Calculated properties

Task: estimate the SevenNet-0+D3(BJ) (machine-learned potential) result for MgKPCl6 (P312) (+2.4% equibiaxial strain in (10-10)).
Answer: energy relative to the unstrained cell -45.41 meV/atom and mean in-plane stress, positive in tension 0.011 GPa

Task: estimate the optB86b-vdW result for palladinite (palladium(II) oxide) (+2% strain applied along the [001] axis).
Answer: energy relative to the unstrained cell 2.695 meV/atom and uniaxial stress, positive in tension 3.532 GPa

Task: estimate the PBEsol result for Tl2Fr2I3Br (Pm) (-1% strain applied along the [001] axis).
Answer: energy relative to the unstrained cell 0.112 meV/atom and uniaxial stress, positive in tension -0.079 GPa

Task: estimate the AM05 result for ilmenite-type MgGeO3 (R-3) (-2% uniaxial strain along [0001]).
Answer: energy relative to the unstrained cell 3.515 meV/atom and uniaxial stress, positive in tension -5.362 GPa

Task: estimate the PET-OMAD-S (machine-learned potential) result for Si2S3O (C2) (+3% biaxial strain in the (010) plane, other dimensions held).
Answer: energy relative to the unstrained cell 9.393 meV/atom and mean in-plane stress, positive in tension 2.311 GPa

Task: estimate the MACE-MPA-0 (machine-learned potential) result for beta-ZrSi (Cmcm) (+3% biaxial strain in the (010) plane, other dimensions held).
Answer: energy relative to the unstrained cell 33.62 meV/atom and mean in-plane stress, positive in tension 9.322 GPa

Task: estimate the PBEsol result for Sn2Pb2SSe3 (Pmm2) (-1.5% strain applied along the [010] axis).
Answer: energy relative to the unstrained cell 2.827 meV/atom and uniaxial stress, positive in tension -2.337 GPa

Task: estimate the MACE-MPA-0 (machine-learned potential) result for InCrO2 (R-3m) (+1% biaxial strain in the (11-20) plane).
Answer: energy relative to the unstrained cell 2.544 meV/atom and mean in-plane stress, positive in tension 2.931 GPa

Q: What does LDA give for InAuZr (F-43m) (-2.25% (111) biaxial strain, out-of-plane dimension fixed)?
A: The energy relative to the unstrained cell is 23.58 meV/atom and the mean in-plane stress, positive in tension is -7.769 GPa.

Q: What does r2SCAN give for TiZrHfBa3O9 (P3m1) (+2% equibiaxial strain in (0001))?
A: The energy relative to the unstrained cell is 11.74 meV/atom and the mean in-plane stress, positive in tension is 6.546 GPa.

Task: estimate the r2SCAN result for alpha-PbO2-type SnO2 (Pbcn) (+5.4% shear strain between [010] and [100]).
Answer: energy relative to the unstrained cell 13.64 meV/atom and shear stress 6.795 GPa

Q: What does PET-OMat-S+D3(BJ) (machine-learned potential) give for sodium metaborate (NaBO2) (Cmc21) (uniaxial ε_[010] = +3%, ε⊥ = 0) (remark: doubtful: it relaxed to a cell whose proportions differ from the given one's by over 8%)?
A: The energy relative to the unstrained cell is 4.524 meV/atom and the uniaxial stress, positive in tension is 3.717 GPa.

Q: What does PBEsol give for SnSi3 (R-3m) (-3% equibiaxial strain in (0001))?
A: The energy relative to the unstrained cell is 21.00 meV/atom and the mean in-plane stress, positive in tension is -4.982 GPa.

Task: estimate the LDA+SOC result for zinc telluride (ZnTe) (uniaxial ε_[111] = +1.5%, ε⊥ = 0).
Answer: energy relative to the unstrained cell 1.886 meV/atom and uniaxial stress, positive in tension 1.481 GPa

Q: What does PET-MAD-S 1.6 (machine-learned potential) give for SnGe5S2Te4 (Cm) (-1% uniaxial strain along [100])?
A: The energy relative to the unstrained cell is 0.135 meV/atom and the uniaxial stress, positive in tension is -0.253 GPa.

Task: estimate the rigid-ion Morse (force field) result for ilmenite-type zinc metastannate (R-3) (+3.6% strain applied along the [0001] axis).
Answer: energy relative to the unstrained cell 8.694 meV/atom and uniaxial stress, positive in tension 6.757 GPa

Task: estimate the MACE-MPA-0 (machine-learned potential) result for TaAl2C3 (P-3m1) (-1% equibiaxial strain in (10-10)).
Answer: energy relative to the unstrained cell 2.498 meV/atom and mean in-plane stress, positive in tension -3.910 GPa

Task: estimate the EAM (force field) result for CuAl2-type Ta2Ni (I4/mcm) (+2% biaxial strain in the (100) plane).
Answer: energy relative to the unstrained cell 4.961 meV/atom and mean in-plane stress, positive in tension 2.484 GPa

Task: estimate the PET-MAD-S 1.6 (machine-learned potential) result for SnPb2SSe2 (P-3m1) (+1% equibiaxial strain in (10-10)).
Answer: energy relative to the unstrained cell 1.392 meV/atom and mean in-plane stress, positive in tension 0.761 GPa

Task: estimate the MACE-MPA-0 (machine-learned potential) result for PdY (Cmcm) (-1.2% strain applied along the [010] axis).
Answer: energy relative to the unstrained cell 0.771 meV/atom and uniaxial stress, positive in tension -0.890 GPa

Q: What does PBEsol give for Ga2CuAgTe3S (Cm) (+1.5% equibiaxial strain in (001))?
A: The energy relative to the unstrained cell is 2.132 meV/atom and the mean in-plane stress, positive in tension is 0.868 GPa.

Task: estimate the r2SCAN result for BaSrPb4Te6 (C2/m) (-1.2% uniaxial strain along [010]).
Answer: energy relative to the unstrained cell 0.713 meV/atom and uniaxial stress, positive in tension -0.511 GPa

Task: estimate the PBEsol result for NaLaRuH6 (F-43m) (+4.5% shear strain between [001] and [110]).
Answer: energy relative to the unstrained cell 2.254 meV/atom and shear stress 1.531 GPa

Task: estimate the Stillinger-Weber (force field) result for CdZn3Se3Te (Pmm2) (+2.4% uniaxial strain along [010]).
Answer: energy relative to the unstrained cell 3.867 meV/atom and uniaxial stress, positive in tension 1.994 GPa

Task: estimate the HSE06 result for In5NP2As2 (R3m) (-2.4% (0001) biaxial strain, out-of-plane dimension fixed).
Answer: energy relative to the unstrained cell 15.17 meV/atom and mean in-plane stress, positive in tension -4.310 GPa

Task: estimate the r2SCAN result for Al6GaBN8 (P-4m2) (+2% equibiaxial strain in (001)).
Answer: energy relative to the unstrained cell 7.575 meV/atom and mean in-plane stress, positive in tension 6.151 GPa

Q: What does r²SCAN+rVV10 give for yttrium disilicide (YSi2) (P6/mmm) (uniaxial ε_[1-100] = +3.6%, ε⊥ = 0) (remark: doubtful)?
A: The energy relative to the unstrained cell is 6.307 meV/atom.

Task: estimate the r²SCAN+SOC result for La2GeMoO8 (I-4) (+0.8% equibiaxial strain in (001)).
Answer: energy relative to the unstrained cell 1.243 meV/atom and mean in-plane stress, positive in tension 1.807 GPa

Task: estimate the rigid-ion Morse (force field) result for MgZnO2 (I41/amd) (-0.8% uniaxial strain along [001]).
Answer: energy relative to the unstrained cell 0.484 meV/atom and uniaxial stress, positive in tension -2.123 GPa

Q: What does HISS give for Au2Tl2Se3S (Amm2) (-1.2% strain applied along the [010] axis)?
A: The energy relative to the unstrained cell is 0.353 meV/atom and the uniaxial stress, positive in tension is -0.346 GPa.

Task: estimate the LDA result for gallium antimonide (GaSb) (+2.4% equibiaxial strain in (111)).
Answer: energy relative to the unstrained cell 11.53 meV/atom and mean in-plane stress, positive in tension 2.654 GPa

Task: estimate the r2SCAN result for potassium niobium oxide (KNbO3) (Amm2) (+1.2% equibiaxial strain in (001)).
Answer: energy relative to the unstrained cell 3.911 meV/atom and mean in-plane stress, positive in tension 3.939 GPa